First-principles data

r2SCAN predicts that the (100) face of intermetallic BaMg4Zn in Pmma (outermost layer BaMgZn, subsurface Mg and, on the other side, outermost layer Mg, subsurface Mg and Mg) has an average surface formation energy of 0.76 J/m² and a directionally averaged mean tensile surface stress f of 0.3 N/m.